Simulation summary

* Cu2Rh4Sc2B [I4/mmm, No. 139]: MACE-MPA-0 (machine-learned potential) compression modulus 164 GPa
* BiSc5SiSe3S2 [Cm, No. 8]: PET-OMat-S (machine-learned potential) compression modulus 62 GPa
* PtW3 [Pm-3n, No. 223]: MACE-MPA-0 (machine-learned potential) compression modulus 371 GPa
* Ga3Rh4Sc [R-3m, No. 166]: HSE06 hybrid DFT compression modulus 197 GPa
* NiCoTa [Cmcm, No. 63]: MACE-MPA-0 (machine-learned potential) compression modulus 248 GPa
* In9CeCa2 [I4/mmm, No. 139]: SevenNet-l3i5 (machine-learned potential) compression modulus 37 GPa
* In7N2P2Sb3 [R3m, No. 160]: PET-OMat-S (machine-learned potential) compression modulus 47 GPa
* HfZrTaS6 [Cm]: r2SCAN+D3(BJ) compression modulus 42 GPa
* Co2B [I4/mcm, No. 140]: r2SCAN meta-GGA compression modulus 279 GPa
* Ni3CoY2Si4 [P-4m2, No. 115]: PET-OMat-S (machine-learned potential) compression modulus 138 GPa
* Zr4Pd3Au [Pm]: MACE-MPA-0 (machine-learned potential) compression modulus 111 GPa
* ScInAl2N4 [P3m1]: GGA-PBEsol compression modulus 165 GPa
* Sc2Y6CN [P4/mmm, No. 123]: SevenNet-0 (machine-learned potential) compression modulus 65 GPa
* ordered Ti2Zn0.5Cd0.5 [Pmmn, No. 59]: MACE-MPA-0 (machine-learned potential) compression modulus 102 GPa
* V3Ir3Ge2Si [P-62m]: PET-OMat-S (machine-learned potential) compression modulus 182 GPa
* Cs2PdH6 [Fm-3m], on the lattice of Rb2PdH6: HSE06 hybrid DFT compression modulus 24 GPa